At the r²SCAN+rVV10 with HSE06 band edges level, the Cu<sub>2</sub>O (110) [Pn-3m]/ZnAl<sub>2</sub>O<sub>4</sub> (110) [Fd-3m] heterointerface shows a valence-band offset (film minus the substrate) of 2.82 eV and a conduction-band offset (film minus the substrate) of -1.27 eV.
According to r²SCAN+rVV10 with HSE06 band edges, P-4m2 Ga2AsP(100) [zincblende (110)] on I-42m Cu2WS4(001), fit 2 has a valence-band offset (film minus the substrate) of 1.36 eV and a conduction-band offset (film minus the substrate) of 0.814 eV.
At the r²SCAN+rVV10 with HSE06 band edges level, the GaN (0001)B [P6<sub>3</sub>mc]/MoS<sub>2</sub> (0001) [R3m] heterointerface, fit 2 shows a valence-band offset (film minus the substrate) of 0.312 eV and a conduction-band offset (film minus the substrate) of 2.10 eV.
According to r²SCAN+rVV10 with HSE06 band edges, the Ba<sub>4</sub>As<sub>2</sub>O (001) [I4/mmm]/CaS (100) [Fm-3m] heterointerface, fit 2 has a valence-band offset (film minus the substrate) of 1.54 eV and a conduction-band offset (film minus the substrate) of -0.719 eV.